First-principles data

1. NaIO₃ [Pnma, no. 62], (100)-oriented surface, 9.6 Å thin film: r²SCAN ionization energy 7.26 eV
2. wolframite InNbO₄, (010)-oriented surface, 11.6 Å thin film: GGA-PBEsol ionization energy 7.03 eV
3. Ta-Mo compound Ta₃Mo₂ [I4/mmm, no. 139], vanadium-on-molybdenum substitution, 1 in every 10 substituted: LDA (remark: doubtful: it includes the strain energy of another functional's geometry) substitution energy 0.56 eV
4. Mg₂Zn₄S₅Se [Cm, no. 8], In_Zn (site 2 of 4), 1 in every 12 substituted: LDA (remark: doubtful) net spin moment of the cell 0.000 μB, largest spin moment on one atom 0.000 μB
5. Mn-Ir-Co-Al compound MnIrCoAl [F-43m, no. 216], (110)-oriented surface, 10.3 Å thin film: LDA magnetic moment 0.94 μB per atom
6. strontium gold phosphide (SrAuP) [I-4m2, no. 119], (100)-oriented surface, 4.3 Å thin film: TASK electron affinity 1.58 eV
7. strontium zinc oxide (SrZnO₂) [Pnma, no. 62], (100)-oriented surface, 14.5 Å thin film: rigid-ion Morse (force field) (remark: doubtful: the cells may differ in a second way, such as a distortion that only some of them made, so their differences needn't come from the stated change) surface energy 1.52 J/m²
8. vanadium iron silicide (V₂Fe₃Si) [P6₃/mmc, no. 194], (10-10)-oriented surface, 8.0 Å thin film: r2SCAN+rVV10 (remark: doubtful) magnetic moment 0.83 μB per atom